Calculated properties

Compound & Case & Functional & Remark & Result \\
\hline
a-InGaZnO$_4$ (cooling rate 3 K/ps) & O atom (bonded to 2 Ga and 2 Zn; 3.24 Å from the defect) at interstitial H (charge -1; as a hydroxyl; nearest metals Ga at 2.6 Å, Ga at 2.6 Å, Zn at 3.1 Å, Zn at 3.1 Å and Zn at 3.2 Å) & LAK on r2SCAN geometries & such values missed their lab check; a learned potential made the glass; metals trap two of the electrons, and in HSE06 such forms are almost never as stable as charge +1; includes a lasting rearrangement of the glass & nuclear quadrupole coupling constant C_Q of ¹⁷O -3.01 MHz \\
B segregated at the Σ5 (310)[001] symmetric tilt grain boundary in bcc Mo & one solute atom per 0.78 nm² & PBEsol & only its sign in r2SCAN was checked against measurements & change in Griffith work of interfacial separation per solute atom (Rice-Wang, negative if embrittling), solute at the energetically preferred site on either fracture surface 0.54 eV \\